With r2SCAN shifted to the HSE06 gap, we obtain for AmCa$_{2}$O$_{6}$Sb (space group Pc, #7) an E$_{onset}$ (direct absorption, α = 1/μm) of 3.34 eV, a calculated E$_{onset}$ − E$_{g}$ of 0.06 eV, an E$_{onset}$ (direct absorption, α = 10/μm) of 3.40 eV, a linear absorption coefficient (direct transitions, 589 nm) of 0.00 per μm and a photovoltaic efficiency limit of a 0.5 μm film from direct optical transitions of 1.6 %. Calculations on calcium palladium zinc germanide (CaPdZnGe$_{2}$) (space group I$\bar{4}$m2, #119) with DFT (r2SCAN) (remark: metallic, and in good metals electrons carry most of the heat) yield a ratio of bulk modulus to shear modulus of 2.27, a longitudinal speed of sound of 4.63 km/s, a shear sound velocity of 2.44 km/s, an average sound velocity of 2.73 km/s, a θ$_{Debye}$ of 306 K and a minimum phonon thermal conductivity of 0.75 W/(m·K).